{"compound": "breakup of the free SbH2(SiH3)⁻ ion into separated SbH2 and SiH3⁻ fragments", "method": "ωB97M-V//ωB97X-D3(BJ)", "remark": "not checked against measurements; the ion is at best metastable", "dissociation energy (T = 0 K) [eV]": 0.88}
{"compound": "gas-phase dissociation Ir(acac)(CO)2⁺ → Ir(acac)(CO)⁺ + CO", "system": "acac: acetylacetonato", "method": "ωB97M-V//ωB97X-D3(BJ)", "remark": "not checked against measurements; far from the other functionals", "dissociation energy (T = 0 K) [eV]": 2.25}
{"compound": "unimolecular decomposition Si(O)H(OH)⁻ → O⁻ + SiH(OH) in vacuum", "method": "ωB97M-V//ωB97X-D3(BJ)", "remark": "not checked against measurements", "dissociation energy (T = 0 K) [eV]": 5.20}
{"compound": "the gas-phase dissociation SnMe(NMe2)⁻ → Sn(NMe2)⁻ + CH3", "method": "ωB97M-V//ωB97X-D3(BJ)", "remark": "not checked against measurements", "dissociation energy (T = 0 K) [eV]": 2.28}
{"compound": "gas-phase dissociation MoCl4(PMe3)2⁺ → MoCl4(PMe3) + PMe3⁺", "method": "ωB97M-V//ωB97X-D3(BJ)", "remark": "not checked against measurements", "dissociation energy (T = 0 K) [eV]": 1.73}
{"compound": "dissociation of gaseous Mg(CF3)Cl⁺ into Mg(CF3) and Cl⁺", "method": "ωB97M-V//ωB97X-D3(BJ)", "remark": "not checked against measurements", "dissociation energy (T = 0 K) [eV]": 7.77}
{"compound": "gas-phase dissociation Hf(iPr)Cl3⁻ → HfCl3 + iPr⁻", "method": "ωB97M-V//ωB97X-D3(BJ)", "remark": "not checked against measurements", "dissociation energy (T = 0 K) [eV]": 4.11}
{"compound": "removal of one neutral oxygen atom from gaseous WO2H2⁻ to leave W(O)H2⁻", "method": "ωB97M-V//ωB97X-D3(BJ)", "remark": "not checked against measurements; a ground state's spin is unsure", "dissociation energy (T = 0 K) [eV]": 8.08}
{"compound": "gas-phase dissociation Rh(C4H6)⁻ → Rh⁻ + 1,3-C4H6", "system": "ligand: butadiene", "method": "ωB97M-V//ωB97X-D3(BJ)", "remark": "not checked against measurements; a ground state's spin is unsure; an atom's spin-orbit lowering may be too small", "dissociation energy (T = 0 K) [eV]": 1.48}
{"compound": "loss of SiH3 from gas-phase Hf(SiH3)Cl3⁺ to form HfCl3⁺", "method": "ωB97M-V//ωB97X-D3(BJ)", "remark": "not checked against measurements", "dissociation energy (T = 0 K) [eV]": 1.39}
{"compound": "unimolecular decomposition ReO2F⁻ → O⁻ + ReOF in vacuum", "method": "ωB97M-V//ωB97X-D3(BJ)", "remark": "not checked against measurements", "dissociation energy (T = 0 K) [eV]": 7.49}
{"compound": "Mo(CO)5(PH3)⁻(g) → Mo(CO)5⁻(g) + PH3(g)", "method": "ωB97M-V//ωB97X-D3(BJ)", "remark": "not checked against measurements; the ion is at best metastable", "dissociation energy (T = 0 K) [eV]": -0.10}